Simulation summary

Formula; System; Theory; Remark; Result
an extra B atom in amorphous Ta36Si14N50; in one cell, at the most stable site, with nearby atoms Ta 2.15, Ta 2.16, Ta 2.17, Ta 2.17, Ta 2.21, Ta 2.22 Å away; DFT (r2SCAN); "a most stable site has a host atom moved to another place, and a lower one may have been missed; a learned potential made the glass"; "vibrational frequency of B in the fixed host (lowest of three modes) 714 cm⁻¹; vibrational frequency of B in the fixed host (middle of three modes) 751 cm⁻¹; vibrational frequency of B in the fixed host (highest of three modes) 786 cm⁻¹"
transition state for diffusion of B into the Si-terminated tetragonal WSi2(112) surface; B coverage 1.2 atoms/nm², between the most stable surface site and the most stable subsurface site up to 2.15 Å deep; rev-vdW-DF2; -; "vibrational frequency of B in the fixed host (lower of two modes across the path) 187 cm⁻¹; vibrational frequency of B in the fixed host (higher of two modes across the path) 661 cm⁻¹"